{"compound": "the aqueous cleavage of the Si-N bond of Si(NH2)3-N(SiH3)2 (a cluster model of silicon nitride) by OH⁻", "system": "3 further explicit waters, etchant at 1 mol/L, associative path", "method": "DLPNO-CCSD(T)/CBS//B3LYP-D4 plus ωB97M-V/SMD solvation", "remark": "this method missed its lab check; the change with temperature is unreliable; ωB97M-V's Si-N barriers are far below those from measured etch rates", "base-10 logarithm of the per-bond Eyring rate in s⁻¹ at 80 °C and an etchant concentration of 1 mol L⁻¹": 1.4}
{"compound": "reaction of the F⁻ anion with Si(GeH3)F2–GeH3 (model compound for SiGe) that cleaves the Si–Ge linkage in water", "system": "3 additional explicit H₂O, etchant at 1 mol L⁻¹, associative reaction path", "method": "PBE0-D3(BJ)/SMD//B3LYP-D4", "remark": "this method missed its lab check; the change with temperature is unreliable; ωB97M-V's barriers for Ge and SiGe are far above those from measured etch rates", "base-10 logarithm of the per-bond Eyring rate in s⁻¹ at 80 °C and an etchant concentration of 1 mol L⁻¹": 4.2}
{"compound": "aqueous Si-Sn scission with HF2⁻ as the etching species (SiF3-SnH3 cluster for SiGeSn)", "system": "3 additional explicit H₂O, etchant at 1 mol L⁻¹, associative reaction path", "method": "r²SCAN-D4/SMD//B3LYP-D4", "remark": "this method missed its lab check; the change with temperature is unreliable; rough, as its top isn't a saddle", "base-10 logarithm of the per-bond Eyring rate in s⁻¹ at 80 °C and an etchant concentration of 1 mol L⁻¹": 8.1}
{"compound": "aqueous oxidation of the Si-Si bond of Si(GeH3)2(OH)-SiH3 (a cluster model of SiGe) by peracetic acid", "system": "microsolvated by 3 additional H2O, c(etchant) = 1 mol/L, oxidation in multiple steps", "method": "r²SCAN-D4/SMD//B3LYP-D4", "remark": "this method missed its lab check; the change with temperature is unreliable", "base-10 logarithm of the per-bond Eyring rate in s⁻¹ at 80 °C and an etchant concentration of 1 mol L⁻¹": 1.4}
{"compound": "rupture of the Si–Si bond in SiH(SiH3)2-SiH3 (a cluster representing silicon) on acid hydrolysis with H3O⁺ in aqueous medium", "system": "reactants plus 3 explicit H2O, etchant conc. 1 M, direct non-adduct route", "method": "r²SCAN-D4/SMD//B3LYP-D4", "remark": "this method missed its lab check; the change with temperature is unreliable; probably too high, as the hydronium must stay beside the bond", "base-10 logarithm of the per-bond Eyring rate in s⁻¹ at 80 °C and an etchant concentration of 1 mol L⁻¹": -15.9, "base-10 logarithm of the per-bond Eyring rate in s⁻¹ at 160 °C and an etchant concentration of 1 mol L⁻¹": -12.4}
{"compound": "aqueous Y-O scission with OH⁻ as the etching species (Y(OH)2(H2O)-OY(OH)2(H2O) cluster for Y2O3)", "system": "hydrolytic pathway, 1 M etchant, 3 added explicit waters", "method": "PBE0-D3(BJ)/SMD//B3LYP-D4", "remark": "this method missed its lab check; the change with temperature is unreliable; the metal has fewer neighbors than in many solids, so may react far more easily than its film; the metal may hold too few waters; ωB97M-V's barriers on metals are below measured ones; forms with a further bridge, which can be much lower, were left out", "base-10 logarithm of the per-bond Eyring rate in s⁻¹ at 80 °C and an etchant concentration of 1 mol L⁻¹": 8.9}
{"compound": "neutral Ga–P bond hydrolysis in Ga(OH)2(H2O)–PH2 (GaP cluster model) in water", "system": "hydrolytic cleavage in neat water with 3 additional explicit waters", "method": "DLPNO-CCSD(T)/CBS//B3LYP-D4 plus ωB97M-V/SMD solvation", "remark": "this method missed its lab check; the change with temperature is unreliable; the metal has fewer neighbors than in many solids, so may react far more easily than its film; the metal may hold too few waters; ωB97M-V's barriers on metals are below measured ones", "log10 of the Eyring rate constant per bond (s⁻¹) in pure water at 80 °C": 0.7, "log10 of the Eyring rate constant per bond (s⁻¹) in pure water at 160 °C": 1.2}
{"compound": "H3O⁺-mediated Ge–O bond hydrolysis in Ge(OH)3–OGeH3 (GeO2 cluster model) in aqueous solution", "system": "3 additional explicit H₂O, etchant at 1 mol L⁻¹, associative reaction path", "method": "PBE0-D3(BJ)/SMD//B3LYP-D4", "remark": "this method missed its lab check; the change with temperature is unreliable; probably too high, as the hydronium must stay beside the bond", "base-10 logarithm of the per-bond Eyring rate in s⁻¹ at 80 °C and an etchant concentration of 1 mol L⁻¹": 3.2, "base-10 logarithm of the per-bond Eyring rate in s⁻¹ at 160 °C and an etchant concentration of 1 mol L⁻¹": 2.9}
{"compound": "Si-N cleavage reaction in the SiN_x wet etch by aqueous H3PO4 (model cluster Si(NH2)3-NHSiH3)", "system": "3 additional explicit H₂O, etchant at 1 mol L⁻¹, associative reaction path", "method": "PBE0-D3(BJ)/SMD//B3LYP-D4", "remark": "this method missed its lab check; the change with temperature is unreliable; probably overstates the barrier, as another protonated group would leave first; ωB97M-V's Si-N barriers are far below those from measured etch rates", "base-10 logarithm of the per-bond Eyring rate in s⁻¹ at 80 °C and an etchant concentration of 1 mol L⁻¹": 6.0, "base-10 logarithm of the per-bond Eyring rate in s⁻¹ at 160 °C and an etchant concentration of 1 mol L⁻¹": 7.1}
{"compound": "Hf–O bond cleavage in Hf(OH)3-OHf(OH)3 (HfO2 cluster model) by two HF molecules in aqueous solution", "system": "pathway with the new ligand coordinating to the metal first, 3 additional explicit waters, preformed etchant complex at 1 mol/L", "method": "PBE0-D3(BJ)/SMD//B3LYP-D4", "remark": "this method missed its lab check; the change with temperature is unreliable; the metal has fewer neighbors than in many solids, so may react far more easily than its film; the metal may hold too few waters; ωB97M-V's barriers on metals are below measured ones; forms with a further bridge, which can be much lower, were left out", "common logarithm of the transition-state theory (TST) rate per bond per second with 1 molar pre-associated etchant at 80 °C": 4.9}
{"compound": "aqueous Si-N scission with HF2⁻ as the etching species (Si(NH2)3-N(CH3)2 cluster for SiCN)", "system": "3 additional explicit H₂O, etchant at 1 mol L⁻¹, associative reaction path", "method": "PBE0-D3(BJ)/SMD//B3LYP-D4", "remark": "this method missed its lab check; the change with temperature is unreliable; ωB97M-V's Si-N barriers are far below those from measured etch rates", "base-10 logarithm of the per-bond Eyring rate in s⁻¹ at 80 °C and an etchant concentration of 1 mol L⁻¹": 6.7}
{"compound": "aqueous cleavage of the Si-O bond of Si(OH)3-OSiH3 (a cluster model of SiO2) by water (helped by NH4⁺)", "system": "3 additional explicit H₂O, etchant at 1 mol L⁻¹, associative reaction path", "method": "ωB97M-V/C-PCM//B3LYP-D4", "remark": "this method missed its lab check; the change with temperature is unreliable", "base-10 logarithm of the per-bond Eyring rate in s⁻¹ at 80 °C and an etchant concentration of 1 mol L⁻¹": -3.4}
{"compound": "the aqueous oxidation of the Ge-Ge bond of GeH(GeH3)(OH)-GeH3 (a cluster model of germanium) by peracetic acid", "system": "3 further explicit waters, etchant at 1 mol/L, multistep oxidation", "method": "ωB97M-V/C-PCM//B3LYP-D4", "remark": "this method missed its lab check; the change with temperature is unreliable; probably too high, as this functional overestimates saddles with a long O-O bond; ωB97M-V's barriers for Ge and SiGe are far above those from measured etch rates", "base-10 logarithm of the per-bond Eyring rate in s⁻¹ at 80 °C and an etchant concentration of 1 mol L⁻¹": -5.6}
{"compound": "Si–N scission of a water-solvated silicon nitride cluster (Si(NHSiH3)3-NH2) by HF in combination with the H3O⁺ cation", "system": "3 additional explicit water molecules, 1 M preassociated etchant, associative pathway", "method": "r²SCAN-D4/SMD//B3LYP-D4", "remark": "this method missed its lab check; the change with temperature is unreliable; ωB97M-V's Si-N barriers are far below those from measured etch rates", "common logarithm of the transition-state theory (TST) rate per bond per second with 1 molar pre-associated etchant at 80 °C": 6.5}
{"compound": "wet-etch step in which aqueous F⁻ breaks the Si-O bond of SiF3-OGe(OH)3 (cluster model for SiGe oxide)", "system": "3 additional explicit H₂O, etchant at 1 mol L⁻¹, associative reaction path", "method": "r²SCAN-D4/SMD//B3LYP-D4", "remark": "this method missed its lab check; the change with temperature is unreliable", "base-10 logarithm of the per-bond Eyring rate in s⁻¹ at 80 °C and an etchant concentration of 1 mol L⁻¹": 8.2}
{"compound": "the aqueous cleavage of the Si-O bond of Si(OSiH3)(OH)2-OSiH3 (a cluster model of SiO2) by acetic acid", "system": "3 further explicit waters, etchant at 1 mol/L, associative path", "method": "LC-ωPBE-D3(BJ)/SMD//B3LYP-D4", "remark": "this method missed its lab check; the change with temperature is unreliable", "base-10 logarithm of the per-bond Eyring rate in s⁻¹ at 80 °C and an etchant concentration of 1 mol L⁻¹": -1.1}